DFT results

According to r2SCAN, the CoSi/ZnS(001) metal-semiconductor junction has an areal energy density of the interface of 1.97 J m⁻². At the r2SCAN level, the EuSi2/SiGe(110) metal-semiconductor junction shows an areal energy density of the interface of 1.06 J m⁻². According to r2SCAN, the Er/ZnS(110) metal-semiconductor junction has an areal energy density of the interface of -4.53 J m⁻². According to r2SCAN, the Sn/Si(100) metal-semiconductor junction has an areal energy density of the interface of 0.654 J m⁻². At the r2SCAN level, the Ta/Ge(110) metal-semiconductor junction shows an areal energy density of the interface of 0.945 J m⁻². According to r2SCAN, the Li/Cd2SeTe(110) metal-semiconductor junction has an areal energy density of the interface of -3.94 J m⁻². According to r2SCAN, V on CdZnTe2(001) has an areal energy density of the interface of 0.742 J m⁻². At the r2SCAN level, the TiN/InGaP2(110) metal-semiconductor junction shows an areal energy density of the interface of 1.60 J m⁻². According to r2SCAN, the Tm/ZnTe(001) metal-semiconductor junction has an areal energy density of the interface of -1.71 J m⁻². According to r2SCAN, the Ba/Si(111) metal-semiconductor junction has an areal energy density of the interface of -0.302 J m⁻². At the r2SCAN level, the Mo/BAs(001) metal-semiconductor junction shows an areal energy density of the interface of 1.50 J m⁻². According to r2SCAN, W on AlP(001) has an areal energy density of the interface of 2.04 J m⁻². At the r2SCAN level, the Ba/Ga2AsSb(110) metal-semiconductor junction shows an areal energy density of the interface of -2.32 J m⁻². At the r2SCAN level, the LaSi2/GaAs(100) metal-semiconductor junction shows an areal energy density of the interface of 0.0174 J m⁻². At the r2SCAN level, the Zr/CdTe(110) metal-semiconductor junction shows an areal energy density of the interface of -0.0445 J m⁻². At the r2SCAN level, the TiSi/InP(110) metal-semiconductor junction shows an areal energy density of the interface of 0.458 J m⁻². At the r2SCAN level, the YSb/Si(110) metal-semiconductor junction shows an areal energy density of the interface of 1.02 J m⁻². At the r2SCAN level, Ni2Si on InGaAs2(110) shows an areal energy density of the interface of 1.40 J m⁻². At the r2SCAN level, NiGe on Cd2SeTe(001) shows an areal energy density of the interface of 1.20 J m⁻². According to r2SCAN, TaGe2 on Si(111) has an areal energy density of the interface of 1.23 J m⁻². At the r2SCAN level, the Cr3Si/GaSb(100) metal-semiconductor junction shows an areal energy density of the interface of 2.04 J m⁻². According to r2SCAN, Hf on GaAs(001) has an areal energy density of the interface of -0.646 J m⁻². At the r2SCAN level, the YGe/SiGe(100) metal-semiconductor junction shows an areal energy density of the interface of 0.811 J m⁻². According to r2SCAN, the HfC/InGaAs2(001) metal-semiconductor junction has an areal energy density of the interface of 0.604 J m⁻².